Computed values

Compound & Symmetry & Method & θ$_D$^el [K] \\
\hline
Mg$_2$Zn$_3$Se$_5$ & I$\bar{4}$m2 & PBEsol & 254.2 \\
MgAg2SnS4 & I-42m & PBEsol & 218.9 \\
BaAs$_2$B$_2$O$_7$ & R32 & r2SCAN & 462.3 \\
Sr$_3$Bi$_2$O$_4$Te$_2$ & R$\bar{3}$m & HSE06+D3(BJ) & 247.1 \\